Simulation summary

At the r²SCAN with HSE06 band edges level, Al on Zn's site in ZnMo2O7 (space group P21) (remark: further charges may be stable) shows a PL FWHM (300 K, hole capture, initial charge 0) of 0.67 eV.

At the r²SCAN with HSE06 band edges level, Zn vacancy in RbZn2(BO3)Cl2 (space group R32) shows a number of unpaired electrons in the +2 charge state of 0.00, a number of unpaired electrons in the 0 charge state of 0.00, a number of unpaired electrons in the -1 charge state of 1 and a number of unpaired electrons in the -2 charge state of 0.00.

According to r²SCAN with HSE06 band edges, a V_O center in aragonite (CaCO₃) (site 8d at 0.09 0.03 0.82) has a number of unpaired electrons in the +2 charge state of 0.00, a number of unpaired electrons in the +1 charge state of 1, a number of unpaired electrons in the 0 charge state of 0.00, a number of unpaired electrons in the -1 charge state of 1 and a number of unpaired electrons in the -2 charge state of 0.00.

At the DD-RSH-CAM level, C on O's site in MgS2O7 (space group P-1) (site 2i at 0.22 0.52 0.86) shows a charge-state transition level (2+/+) referenced to the VBM of 4.11 eV, a charge-state transition level (2+/+) under the CBM of 7.33 eV, a charge-state transition level (+/0) referenced to the VBM of 5.29 eV, a charge-state transition level (+/0) under the CBM of 6.15 eV, a charge-state transition level (0/-) referenced to the VBM of 5.73 eV and a charge-state transition level (0/-) under the CBM of 5.72 eV.